DFT results

crystal & space group & system & method & remark & result \\
\hline
H$_3$PO$_4$-induced splitting of Si(CH$_3$)(NH$_2$)$_2$-NHSiH$_3$ (SiCN model cluster) at its Si–N bond under aqueous conditions & - & extra explicit waters: 3, etchant: 1 M, mechanism: associative & ωB97M-V/C-PCM//B3LYP-D4 & this method missed its lab check & Gibbs free energy of the reactant complex relative to the separated reactants at 25 °C -4.9 kJ mol⁻¹; ΔG$_{TS1}$ relative to the sum of the isolated reactants (Si–O bond making, T = 25 °C) 9.8 kJ mol⁻¹; Gibbs free energy of the first intermediate (adduct) relative to the separated reactants at 25 °C -27.5 kJ mol⁻¹; Gibbs free energy of TS2 (2 H transfers) relative to the separated reactants at 25 °C -11.8 kJ mol⁻¹; ΔG of the second intermediate vs. separated reactants (adduct, 25 °C) -54.8 kJ mol⁻¹; Gibbs free energy of TS3 (2 H transfers) relative to the separated reactants at 25 °C 19.6 kJ mol⁻¹ \\
amorphous mixed oxide of indium, gallium and zinc in the atomic proportions 5:1:3 & - & O atom (bonded to 3 In and 1 Zn; 3.84 Å from the defect) at interstitial H (charge -1; as a hydroxyl; nearest metals In at 2.4 Å, In at 2.6 Å, In at 2.6 Å, Ga at 2.7 Å and In at 3.0 Å) & r2SCAN & such values missed their lab check; a learned potential made the glass; the structure isn't a minimum in HSE06; it may ionize in a larger cell; metals trap two of the electrons, and in HSE06 such forms are almost never as stable as charge +1 & ¹⁷O quadrupole coupling C_Q (eQV_zz/h) -1.85 MHz; EFG asymmetry parameter η 0.59 \\
ML SnS (SnS structure) & - & at +2% biaxial strain, in a form with the polar displacement turned along the zigzag axis, on the polar form's lattice & r2SCAN & not checked against measurements & E$_{tot}$ w.r.t. the polar form 267.51 meV per 4-atom cell \\
H-covered Ge(111) surface & - & band of the rock of AsH2 bonded to Ge (one mode per cell) at the reacting site after the step AsH3(g) + H* → AsH2* + H2(g) (at a surface Ge atom), 1.2 nm² supercell & PBEsol & the product may have lower forms & harmonic frequency 582 1/cm \\
Zn/Ti co-substituted wurtzite GaN with cation-site fractions of 4.17% Zn and 4.17% Ti & - & zero stress, one Ga$_{44}$Zn$_2$Ti$_2$N$_{48}$ special quasirandom structure (SQS) & r2SCAN+rVV10 & - & mean BEC of Ga perpendicular to c 2.66 e; average Born effective charge of Ga along the c axis 2.80 e; mean BEC of Zn perpendicular to c 1.88 e; average Born effective charge of Zn along the c axis 2.03 e; mean BEC of Ti perpendicular to c 3.26 e; average Born effective charge of Ti along the c axis 3.83 e \\
orthorhombic Si$_2$CN$_4$ & Aea2 & As interstitial (As$_{i}$) & r2SCAN & - & Bader charge of the As atom in charge state -3 0.45 e \\
missing O atom near the interface of an Al$_2$O$_3$ film on Ge(001) & - & in a-Al$_2$O$_3$ at a distance of 1.4 Å from interface 1, where the upper Ge(001) surface meets Al$_2$O$_3$, position coordinated to 1 Al and 1 Ge & HSE06 & one site in one model; the carrier is trapped on other atoms nearby & spin-only total magnetic moment of the supercell, charge state +1 1 μ_B; min. Ge-Al distance across vacancy (charge state +1) 3.09 angstrom; largest Hirshfeld atomic magnetic moment, on Ge, in charge state +1 0.25 μ_B \\
amorphous SiO$_2$ surface bearing 4.1 OH groups per nm² & - & reaction [C2H3O2]* + Ru(EtCp)(dmpd) → dmpd* + [C2H3O2]Ru(EtCp) (Ru(EtCp)(dmpd) = (2,4-dimethylpentadienyl)(ethylcyclopentadienyl)ruthenium) at a full inhibitor layer of acetic acid (bound by AcOH + OH* → C2H3O2* + H2O; 3.4 per nm²), less one molecule per cell,, 1.45 nm² periodic slab, gas held at 10 Pa & transition-state theory on HSE06-D3(BJ)//r2SCAN+rVV10 & not checked against measurements; a higher saddle may lie on the way; from a constrained structure, not a true saddle; one patch of a glass that a learned potential made; the slab has a lower form; with estimated vibrations & log10 of the rate constant from the adsorbed state in s⁻¹ at 250 °C -29.9 \\